orthorhombic SnS [#62], ε_biax = +3% in the (001) plane, all other strains zero
functional: SCAN+rVV10
computed band gap: 1.20 eV
experiment: unstrained SnS (orthorhombic, Pnma): band gap 1.11 eV (single crystal, 77 K, indirect, optical absorption)

NbO [#221], under biaxial strain of +2% in the (110) plane
functional: DFT-LDA
computed band gap: 0.00 eV
experiment: unstrained NbO (NaCl type, Pm-3m): band gap 0 eV (a metal, no gap)

α-cristobalite SiO2 [#92]
functional: DFT (PBEsol)
computed band gap: 5.57 eV
experiment: SiO2 (phase not stated): band gap 9.0 eV (300 K)

Ni4AuSn3 [#123], in the unit cell of Ni4AuGa3
functional: r2SCAN+rVV10
computed band gap: 0.00 eV

SnPt2Se6 [#164], ε_biax = +1.5% in the (0001) plane, all other strains zero
functional: OFR2
computed band gap: 0.00 eV

Ag2O [Fm-3m]
functional: HSE06 hybrid DFT
computed band gap: 0.00 eV
experiment: Ag2O (Pn-3m): band gap 1.46 eV (p-type)

In5PAs2Sb2 [C2/m], +2.25% shear strain between [001] and [010]
functional: HISS
computed band gap: 0.00 eV

Y3CuZn2 [#123]
functional: AM05
computed band gap: 0.00 eV

Ac2SeSBr2 [#115]
functional: r2SCAN-L
computed band gap: 3.15 eV

SnSi3 [#160]
functional: HSE06 hybrid DFT
computed band gap: 0.69 eV

Hf2Ta3Rh [#166]
functional: sX-LDA
computed band gap: 0.00 eV

V4SnN2O [#187], in the unit cell of Ti4SnN2O
functional: HSE06 hybrid DFT
computed band gap: 0.00 eV

GaAl3As3Sb [#156], under biaxial strain of -1.2% in the (0001) plane
functional: r2SCAN meta-GGA
computed band gap: 0.59 eV

hexagonal RhB
functional: HISS
computed band gap: 0.00 eV

YGa3Al2 [P-3m1]
functional: LDA+SOC
computed band gap: 0.00 eV

CuHg2InSe4 [#82]
functional: TASK
computed band gap: 0.00 eV

orthorhombic PdSi, -2.4% axial strain in the [001] direction
functional: MS0
computed band gap: 0.00 eV
experiment: unstrained PdSi (B31, Pnma): band gap 0 eV (a metal, no gap)

Tl2SiCl6 [#225]
functional: RS-DDH
computed band gap: 5.46 eV

inverse spinel Zn2SnO4 [#74]
functional: PBE0
computed band gap: 3.53 eV

LuScO2S [#99]
functional: HSE06 hybrid DFT
computed band gap: 4.28 eV

CdScGaSe2Te2 [#5]
functional: HSE06 hybrid DFT
computed band gap: 2.32 eV

AuC2N3 [Cmcm], -1.2% biaxial strain in the (001) plane
functional: HSE06+D3
computed band gap: 3.57 eV

V2FeW [#123]
functional: HSE06 hybrid DFT
computed band gap: 0.00 eV

Cd4MgZnSe5Te [#8], under biaxial strain of -3% in the (001) plane
functional: HSE06 hybrid DFT
computed band gap: 1.57 eV

CdGaAlSSe3 [#1]
functional: TM
remark: doubtful: the cell isn't fully relaxed
computed band gap: 2.30 eV

Mg2AsN3 [#36]
functional: PBEsol+D3(BJ)
computed band gap: 2.70 eV

CuCdAlS3 [#8], under biaxial strain of -2% in the (001) plane
functional: r2SCAN-L
computed band gap: 0.90 eV

Ti2Au2CuZnAl2 [P-4m2]
functional: HSE12
computed band gap: 0.00 eV

Ag5AuCu2 [#139]
functional: HSE12s
computed band gap: 0.00 eV

Sr6SnS8 [#225], in the unit cell of Ca6SnS8
functional: SCAN
computed band gap: 1.32 eV

Sr4Mg2SbAs3 [#8]
functional: HSE06 hybrid DFT
computed band gap: 1.53 eV

RuMn [#166]
functional: r2SCAN meta-GGA
remark: not the ground state; doubtful
computed band gap: 0.00 eV